1. orthorhombic titanium silicide (TiSi) [Cmmm, No. 65], (010) slab, 16.5 Å film: PBEsol surface energy 1.38 J/m2
2. monoclinic lithium cobalt fluoride (LiCoF4) [P2_1/c, No. 14], (010) slab, 7.2 Å film: PBE (remark: not the ground state) electron affinity 7.49 eV
3. rhombohedral ZnSiSb2 [R3m, No. 160]: PET-OMAD-S (machine-learned potential) (remark: without LO-TO splitting) top optical phonon 359 cm-1
4. orthorhombic silver zinc silicide (Ag6ZnSi) [Pmm2, No. 25], indium at the zinc position (InZn), 1 in 4: PBE substitution energy 0.19 eV
5. trigonal GaInSeTe [P3m1, No. 156], ultrathin sheet, 2 layers: PBE+D3 (remark: doubtful) electron affinity 4.06 eV
6. orthorhombic Co-Pt-Ni compound CoPt2Ni [Pmmm, No. 47]: PBE bulk modulus 221 GPa
7. monoclinic GaInZn2Sc2O8 [Cm, No. 8]: PBEsol (remark: doubtful) hole mass (harmonic mean over directions) 2.015 m_e
8. rhombohedral InSbSe3 [R3m, No. 160], ultrathin sheet, 1 layer: PBE+D4 energy of formation -0.33 eV/atom
9. PtCuAl4 [R-3m], neutral Pt-on-Al antisite (10-fold site), 24-atom cell: r2SCAN density of states within about 0.4 eV of the Fermi level 0.341 states/eV per atom
10. monoclinic ordered Sn0.25Ge0.125Si0.625 [Cm, No. 8]: GFN1-xTB (tight binding) bulk modulus 48 GPa
11. tetragonal TiHf2SiO8 [I-4m2, No. 119]: LDA static permittivity 15.5
12. trigonal hafnium tantalum carbide (HfTa2C3) [P-3m1, No. 164], (10-10) slab, 8.3 Å film: PBE mean distance to the nearest neighbour 2.096 Å, distance between the film's outermost nuclei 7.098 Å, shortest distance between two atoms 1.993 Å
13. wurtzite InSb [P63mc], (11-20) surface, 9.1 Å film: LDA ionization energy 4.96 eV; vs experiment: InSb (F-43m): ionisation energy 4.77 eV
14. BiInSe3 [R3m], sheet, 1 layer: PBE+D3(BJ) (remark: doubtful) ionization energy 6.08 eV
15. Mg2CdZnO4 [P3m1], (11-20) surface, 8.2 Å film: PBE0@PBE calculated band gap 3.89 eV
16. monoclinic indium gallium arsenide (InGa2As3) [Cm, No. 8], under +0.8% of biaxial strain in the (10-10) plane ({211} on the underlying cubic axes): HSE06 (remark: doubtful: the step to a band edge, which was taken from another method's bands, may not hold here) calculated widest gap near the Fermi level 0.485 eV, calculated gap between filled and empty levels 0.485 eV
17. body-centered cubic Li(110) slab, 12.1 Å film: PBE+D3(BJ) calculated band gap 0.00 eV; vs experiment: bulk Li (bcc, Im-3m): band gap 0 eV (a metal, no gap)
18. VSiC2 [P3m1]: PBE volume 11.0 Å³/atom
19. tetragonal Fe-Ni compound FeNi2 [I4/mmm, No. 139], chromium at the iron position (CrFe), 1 in 9: PBE (remark: doubtful) density of states within about 0.4 eV of the Fermi level 1.022 states/eV per atom, spin polarisation near the Fermi level -45.43 %, net spin moment of the cell 27.87 μB, largest spin moment on one atom 2.620 μB
20. tetragonal Co-Ni-Cu compound CoNiCu(100) slab [I4mm, No. 107], 6.2 Å film: PBE work function 4.44 eV
21. NaYS2 [R-3m], Mg substituting for Y, 1 in 7: PBE lattice constant a 3.953 Å, lattice constant c 20.01 Å, mean distance from the doped site to its 6 nearest neighbours 2.691 Å, change in volume per atom -1.517 %
22. monoclinic HfSi3O8 [C2, No. 5]: PBEsol (remark: doubtful) volume 17.9 Å³/atom
23. orthorhombic InBAlAs3 [Imm2, No. 44], neutral aluminum interstitial (Al_i), 30-atom cell: PBEsol (remark: doubtful: the moment doesn't fit the electron count, so bands are partly filled on this k-mesh) net spin moment of the cell 0.784 μB, largest spin moment on one atom 0.035 μB
24. monoclinic ZrHf2S5Se [Cm, No. 8]: PBE+D3(BJ) mean spacing of the layers 5.814 Å